the reaction CO2* → CO* + O* on Al/Ni-terminated NiAl(110) precovered with 4.3 CO per nm², 0.94 nm² cell / RPBE//rev-vdW-DF2 (remark: any barrier to entering the layer is left out; the saddle is mainly another motion than the bond's breaking) / energy of the transition state relative to the gas-phase reactant: 0.62 eV
reaction HCl* → Cl* + H* on Si-terminated C54-TiSi2(111) precovered with 10.3 Cl per nm², 1.36 nm² cell / RPBE//rev-vdW-DF2 (remark: the layer has a lower arrangement that the search missed; the surface itself rearranges; counts from the reactant's rearranged layer; may include a further rebuilding of the surface; the saddle is mainly another motion than the bond's breaking) / energy of the transition state relative to the gas-phase reactant: 1.23 eV / energy of the transition state less that on the clean surface, both relative to the gas: 0.98 eV